Within DFT-PBEsol, the (112̄0) HgCd₂S₂Se surface in P3m1 (film 4.2 angstroms in thickness) is found to have a ⟨d_NN⟩ of 2.473 Å, a height difference between the highest and lowest nuclei in the film of 2.817 Å and a minimum atomic pair distance r_min of 2.443 Å.

The (10-10) surface of AuCu3Sn4 in P-3m1 (7.2 Å film) was studied in DFT-PBEsol, where its ⟨d_NN⟩ equals 2.567 Å, its height difference between the highest and lowest nuclei in the film equals 5.717 Å and its minimum atomic pair distance r_min equals 2.465 Å.

Within DFT-PBE, a (110) slab of magnesium oxide (t ≈ 14 Å, outermost Mg atoms replaced with Ni) is found to have a ⟨d_NN⟩ of 2.067 Å, a z_max − z_min of the atomic positions of 11.87 Å and a nearest-neighbour separation between a substitutional atom and the host film of 2.021 Å.

the (0 1 0) GeSiO₄ surface in P2₁/c (film 4.4 angstroms in thickness) was studied in DFT-PBE, where its ⟨d_NN⟩ equals 1.753 Å, its height difference between the highest and lowest nuclei in the film equals 4.068 Å and its minimum atomic pair distance r_min equals 1.712 Å.

the (0 1 0) ZrSiN₂F₂ surface in Fdd2 (film 4.9 angstroms in thickness) was studied in DFT-PBEsol, where its ⟨d_NN⟩ equals 1.745 Å, its height difference between the highest and lowest nuclei in the film equals 4.838 Å and its minimum atomic pair distance r_min equals 1.651 Å.

A sheet of TaWMoS6 in Cm (2 layers) was studied in r²SCAN+D3(BJ), where its ⟨d_NN⟩ equals 2.409 Å, its z_max − z_min of the atomic positions equals 9.185 Å and its average interlayer spacing equals 6.066 Å.

the (0 1 0) NbMn surface in Cmmm (film 8.9 angstroms in thickness) was studied in DFT-PBEsol, where its ⟨d_NN⟩ equals 2.527 Å, its height difference between the highest and lowest nuclei in the film equals 6.886 Å and its minimum atomic pair distance r_min equals 2.483 Å.

Within DFT-r2SCAN, the (1 1 0) chalcopyrite silver indium selenide surface (film 8.8 angstroms in thickness) is found to have a ⟨d_NN⟩ of 2.565 Å, a height difference between the highest and lowest nuclei in the film of 7.506 Å and a minimum atomic pair distance r_min of 2.495 Å.

Within DFT-PBE, the (100) surface of LiAg3Cl4 in C2/m (12.8 Å film) is found to have a ⟨d_NN⟩ of 2.521 Å, a height difference between the highest and lowest nuclei in the film of 10.26 Å and a minimum atomic pair distance r_min of 2.422 Å.

A (111) slab of MnNi₃ (t ≈ 8 Å, outermost Ni atoms replaced with Pt) was studied in DFT-PBEsol, where its ⟨d_NN⟩ equals 2.448 Å, its z_max − z_min of the atomic positions equals 6.335 Å and its nearest-neighbour separation between a substitutional atom and the host film equals 2.484 Å.

Within DFT-PBE, the (1 0 0) IrRh₅ surface in C2/m (film 19.9 angstroms in thickness) is found to have a ⟨d_NN⟩ of 2.687 Å, a height difference between the highest and lowest nuclei in the film of 17.63 Å and a minimum atomic pair distance r_min of 2.665 Å.

Within DFT-r2SCAN, the (1 0 0) Ga₆P₃Sb₂As surface in C2 (film 6.1 angstroms in thickness) is found to have a ⟨d_NN⟩ of 2.404 Å, a height difference between the highest and lowest nuclei in the film of 5.042 Å and a minimum atomic pair distance r_min of 2.325 Å.